ωB97X-D3(BJ) gives the transition state of the gas-phase silylation Ni(acac)2 + SiH2Cl2 → Ni(SiHCl2)(acac) + Hacac (singlet path; Hacac: acetylacetone (enol), acac: acetylacetonate) a breaking Ni–O bond length of 1.84 Å, a Ni-O Mayer bond order (breaking bond) of 0.68, a breaking H–Si bond length of 1.74 Å, a H-Si Mayer bond order (breaking bond) of 0.30, a length of the developing nickel–silicon bond of 2.31 Å and a MBO(Ni···Si) for the bond being formed of 0.70.
HSE06 on r²SCAN geometries gives an O atom (bonded to 2 In and 2 Ga; 2.63 Å from the defect) at an O vacancy holding one H (charge -1; as H on metal; the missing O was bonded to 2 In and 2 Ga; nearest metals Ga at 1.8 Å, In at 2.4 Å, Ga at 2.5 Å, In at 3.1 Å and In at 3.3 Å) in amorphous multicomponent oxide with In, Ga and Zn cations in a mole ratio of 2:3:1 (remark: such values missed their lab check; a learned potential made the glass; it may ionize in a larger cell; metals trap two of the electrons, and in HSE06 such forms are almost never as stable as charge +1) a ¹⁷O C_Q of -2.76 MHz.
HSE06//r²SCAN+rVV10 gives the removal of one surface atom as CCl(g) on diamond(100)(2×1) + 4.0 Cl/nm², adsorbed on the bare symmetric-dimer surface (1.01 nm² cell) (remark: not checked against measurements; an upper bound; r2SCAN+rVV10's magnetism here may be an artefact) a ΔE_rem (minimum over sites found, any ligands supplied by the surface) of 8.58 eV.
HSE06 hybrid DFT gives the vacancy-Sr pair (V_O–Sr_Zr) in m-O₂Zr (charge +1, spin 1/2, on the O site with 3 Zr at a mean 2.09 Å, about C1 symmetry, nucleus: Zr with 7 O at 2.04 to 2.19 Å, 2.17 Å from the atom with the most spin) (remark: this charge is never the stable one; the isotropic part is numerically unsure by about 3 MHz; the isotropic part lacks core polarization) an a_iso(⁹¹Zr) of 13.2 MHz.
r2SCAN meta-GGA predicts that an O atom (bonded to 1 Ga and 2 Zn; 3.26 Å from the defect) at an O vacancy with one H 3.9 Å away (charge -1; as H on metal; the missing O was bonded to 3 Ga; the metals nearest to the vacant site are Ga at 1.3 Å, Ga at 1.5 Å, Zn at 1.8 Å, Zn at 3.2 Å and Zn at 3.3 Å) in amorphous gallium zinc oxide with an atomic Ga:Zn ratio of 1:1 (remark: such values missed their lab check; a learned potential made the glass; metals trap two of the electrons) has a ¹⁷O C_Q of 5.62 MHz and a quadrupole asymmetry parameter η of 0.07.
r²SCAN+rVV10 gives wurtzite AlN with Mg on 25% of the cation sites and Hf on 25% of the cation sites, with the dopants filling whole columns along c (stress-free, Al24Mg12Hf12N48 cell, lowest unconstrained path found for polarization reversal in 48 formula units) a volume per cation site at the transition state of 22.93 Å^3, a c/a (TS) of 1.318 and a computed energy gap (at the transition state) of 2.44 eV.
HSE06 hybrid DFT gives Mo on the Ge site (Mo_Ge) in rutile GeO₂ (net spin 2 μB at charge 0 and 3 μB at charge -1) an E(0/-) - E_VBM of 3.70 eV and an E_CBM - E(0/-) of 0.07 eV.
r2SCAN meta-GGA gives amorphous Ni₆₀Nb₄₀ with one Ni atom replaced by Mg (mean over sites) (remark: a learned potential made the glass) a Bader charge of Mg of 1.52 e, a Bader region volume of the Mg atom of 5.2 Å^3, a μ(Mg) of 0 Bohr magnetons and a shortest interatomic distance from Mg of 2.44 Å.
PBE0-D3(BJ)//ωB97X-D3(BJ) predicts that the gas-phase oxidative addition NiCl2 + SiH2Cl2 → NiH(SiHCl2)Cl2 (remark: the same calculation in ωB97M-V missed its lab check on transition metals' reaction enthalpies; spin-contaminated; a species has a lower, rearranged form; a species is a high-lying singlet, not what would really form) has a H(products) − H(reactants) at 298 K of 153.1 kJ/mol.
DD-r²SCAN gives the Sb-C pair (Sb_Si–C_Si) in c-Si (net spin 1 μB at charge 0 and 0 μB at charge -1) (remark: such values missed their lab check) a structural relaxation energy of the q = 0 state from the atomic positions of the q = -1 state of 0.19 eV, an electron–phonon coupling strength (Huang–Rhys factor) in charge state 0, from the geometry of charge state -1 of 7.2, an effective mode energy in charge state 0, one-dimensional 0/-1 configuration coordinate of 26 meV, a structural relaxation energy of the q = -1 state from the atomic positions of the q = 0 state of 0.16 eV, an electron–phonon coupling strength (Huang–Rhys factor) in charge state -1, from the geometry of charge state 0 of 5.7 and an effective mode energy in charge state -1, one-dimensional 0/-1 configuration coordinate of 27 meV.
rev-vdW-DF2 gives SiH₂I₂ on Co/Si-terminated CoSi(100) with 5.1 preadsorbed I atoms/nm² (1.17 nm² cell) (remark: it may split as it lands; the search may have missed a lower arrangement of the layer) a net Bader charge of the adsorbate of -0.01 e, an adsorption-induced work function change of 0.17 eV and a highest-frequency harmonic mode of the adsorbate of 2202 1/cm.
r²SCAN+rVV10 predicts that a bilayer of GaSe-type Ga2SSe (S-Ga-Ga-Se from the bottom) on PtSe2 in AbC BccB stacking (sites lettered from the bottom, anions in capitals, strained to a common lattice) (remark: not checked against measurements) has an energy relative to AbC AbbA stacking of 0.16 meV per unit cell, a perpendicular distance between facing atomic planes of neighbouring layers of 3.196 Å, an electrostatic potential offset between vacuum plateaus (top minus bottom) of 278.9 mV, an interlayer shear mode of rigid layers of 13.6 1/cm, a wavenumber of the rigid-layer breathing mode of 26.3 1/cm and a net number of electrons transferred per unit area from the lower layer to the upper layer of -1.86 ×10¹² cm⁻².
r2SCAN meta-GGA predicts that Pb on Al's site in α-Al2O3 (space group R-3c) (net spin 0 μB at charge +1 and 1 μB at charge 0) (remark: such values missed their lab check) has a structural relaxation energy of the q = +1 state from the atomic positions of the q = 0 state of 1.36 eV, an electron–phonon coupling strength (Huang–Rhys factor) in charge state +1, from the geometry of charge state 0 of 33, an effective mode energy in charge state +1, one-dimensional +1/0 configuration coordinate of 33 meV, a structural relaxation energy of the q = 0 state from the atomic positions of the q = +1 state of 1.50 eV, an electron–phonon coupling strength (Huang–Rhys factor) in charge state 0, from the geometry of charge state +1 of 37 and an effective mode energy in charge state 0, one-dimensional +1/0 configuration coordinate of 33 meV.
r2SCAN meta-GGA predicts that a Ga atom (bonded to 4 O at 1.82 to 1.90 Å) (the highest in coupling of 3 such) in amorphous indium gallium oxide with an atomic In:Ga ratio of 1:5 (defect-free, quenched sample 8) (remark: such values missed their lab check; a learned potential made the glass) has a gallium-71 quadrupolar coupling C_Q of 21.5 MHz and a quadrupole asymmetry parameter η of 0.88.
HSE06 hybrid DFT gives the F-Ba pair (F_O–Ba_Hf) in monoclinic HfO₂ (space group P2₁/c, No. 14) (charge 0, spin 1/2, on the O site with 3 Hf at a mean 2.08 Å, about C1 symmetry, nucleus: O with 3 Hf at 2.05 to 2.11 Å, 2.66 Å from the atom with the most spin) (remark: this charge is never the stable one) an isotropic hyperfine interaction with the oxygen-17 nucleus of -6.09 MHz, a ¹⁷O anisotropic HFCC A_aniso (A∥ = A_iso + 2A_aniso) of -4.07 MHz, an electric quadrupole interaction constant eQV_zz/h of O-17 of -0.72 MHz, a η of 0.77, a ∫(ρ↑ − ρ↓) dV over the atom's Voronoi cell of 0.022 electrons and a Ns↑ − Ns↓ in the atom's PAW sphere of 0.001 electrons.
r2SCAN meta-GGA predicts that migration of the Mg interstitial in AlN₂Ti (space group I4₁/amd, No. 141) (an ordered alloy) (remark: not checked against measurements; a lower, disordered structure isn't counted) has a diffusion barrier along [001] of 1.55 eV, a migration energy for three-dimensional diffusion of 1.57 eV, a transition-state solution energy of Mg, highest saddle, vs. elemental bulk Mg of 10.11 eV, a relative energy of the true interstitial configuration, referenced to the most stable configuration with the atom on a host site of 1.20 eV and an activation energy for migration as a true interstitial, with no stop on a host atom's site of 0.35 eV.
HSE06 on r²SCAN geometries predicts that an O atom (bonded to 4 In at 2.11 to 2.28 Å) in amorphous indium zinc oxide with an atomic In:Zn ratio of 5:1 (defect-free, quenched sample 5) (remark: such values missed their lab check; a learned potential made the glass) has a ¹⁷O C_Q of 2.01 MHz.
transition-state theory with Eckart tunneling on PW6B95-D3(BJ)//ωB97X-D3(BJ) predicts that the gas-phase abstraction (η6-ethylbenzene)(η4-1,3-butadiene)ruthenium + NH₂ → Ru(cyclo[C(CHCH₃)CHCHCHCHCH])(CH₂CHCHCH₂) + NH₃ (PhEt: ethylbenzene) (remark: not checked against measurements) has a log10 k_HPL at 100 °C (k in cm³/molecule/s) of -14.8, a log10 k_HPL at 200 °C (k in cm³/molecule/s) of -14.5, a log10 k_HPL at 300 °C (k in cm³/molecule/s) of -14.3 and a log10 k_HPL at 400 °C (k in cm³/molecule/s) of -14.1.
rev-vdW-DF2 with HSE06 band edges gives P on the O site (P_O) in rhombohedral BaO₃Ti (with the pure elements as reservoirs) (remark: an unsure finite-size correction; not checked against measurements) a formation energy with the Fermi level at midgap of 4.91 eV and a most stable charge state with the Fermi level at midgap of 5 e.
HSE06//r²SCAN+rVV10 gives rearranged fluorinated hex-La₂O₃(0001) carrying F and 1.7 adsorbed HF per nm² (1.20 nm² cell) (remark: a rebuilt layer, which a real surface needn't reach) a valence band maximum of the slab's upper half relative to vacuum of -6.93 eV and a LUMO level of the upper half of the slab relative to vacuum of -0.93 eV.
harmonic transition-state theory on RPBE//rev-vdW-DF2 predicts that the reaction TaF5* → TaF4* + F* on Si-terminated TaSi2(10-12) precovered with 6.5 CH3 per nm² (1.53 nm² cell) (remark: the surface itself rearranges; the layer rearranges into a higher form than its reference, and a lower one may exist; getting through the layer probably has a higher barrier; may be too fast, as any rise to the separated fragments isn't counted) has a decadic logarithm of the reactive sticking coefficient at 300 °C in the absence of blocking by the layer of -20.4.
LAK ΔSCF on r²SCAN geometries gives a hydroxyl's O at interstitial H (charge -1; with two electrons trapped on metals) in amorphous InGaZnO₄ generated with a cooling rate of 270 K/ps (remark: a learned potential made the glass; without the cell's charged background, about 0.2 eV higher per unit of positive charge; some sites may ionize in a larger cell; some sites aren't minima in HSE06; most sites include a lasting rearrangement of the glass; most sites are probably less stable than at charge +1) an average O 1s BE shift for the 5 sites with 1 In and 2 Zn nearest neighbors (vs. the O mean in the defect-free film) of 1.33 eV.
r²SCAN+rVV10 gives a free-standing HfO₂ slab (parent phase: polar orthorhombic Pca21, orientation: (100), cation layers: 6) (polar axis c, 1×2 cell, bare, doped with 2 Sc for Hf and 1 O vacancy per 51 Å² cell, dopants in the middle layers) (remark: not checked against measurements; the doped film is only metastable) a mean Sc ECoN of 5.5, a ⟨d_bond⟩ of Sc of 2.095 Å, an average Bader charge of Sc of 2.09 e, a Sc–Sc nearest-neighbour separation of 3.67 Å, a distance from the O vacancy to the nearest Sc atom of 2.22 Å and an avg. bond-vector change (far from dopants) of 0.13 Å.
r²SCAN+rVV10 predicts that the reaction Cr(CO)6 → Cr(CO)5* + CO (neutral ligand's displacement) on α-cristobalite SiO₂(101) with 4.9 Q3 silanols (single Si-OH) per nm² (1.63 nm² cell) has a transition-state Bader charge of the reacting O atom of -1.45 e, a transition-state Bader charge of the reacting Cr atom of 1.28 e and a transition-state Bader charge of the reacting C atom of 1.18 e.